Simulation summary

optB88-vdW predicts that the RbTlAu2I4 (001) surface (space group I222) (t_film = 13.0 Å) has an electron affinity of 3.0 eV.

SCAN predicts that a sheet of WMoSeTe3 (space group Pmn21) (2 layers) (remark: doubtful) has an electron affinity of 4.2 eV.

TASK predicts that an isolated sheet of ZrSnS4 (space group P21/m) (1-layer) has an electron affinity of 5.0 eV.

HSEsol gives the Cd4HgSe5 (100) surface (space group I-4m2) (t_film = 8.6 Å) an electron affinity of 4.3 eV.

HSE06 gives the Cs2PbF6 (11-20) surface (space group P-3m1) (t_film = 12.8 Å) an electron affinity of 3.8 eV.

v2-sregTM gives a (001) slab of MnAsSe (approximately 8 Å thick, indexed in the ordered unit cell, with Bi on the outermost As sites) (remark: doubtful) an electron affinity of 4.3 eV.

r2SCAN+rVV10 gives the SrIn2SnO6 (11-20) surface (space group R-3) (t_film = 8.3 Å) an electron affinity of 4.4 eV.

LDA predicts that the MgZnTe2 (100) surface (space group Pna21) (t_film = 11.4 Å) has an electron affinity of 3.8 eV.

r2SCAN+D3(BJ) gives the Rb4Au2O (010) surface (space group C2/m) (t_film = 4.3 Å) an electron affinity of 0.8 eV.

r2SCAN predicts that the (101) surface of Hg2SiS4 (space group I-42m) (15.1 Å film) has an electron affinity of 4.6 eV.

HISS predicts that the CoRhF6 (11-20) surface (space group R-3) (t_film = 9.9 Å) (remark: doubtful: this k-mesh is coarse for a metal) has an electron affinity of 7.6 eV.

HISS gives the Ga4AlSb5 (100) surface (space group I-4m2) (t_film = 6.5 Å) an electron affinity of 4.5 eV.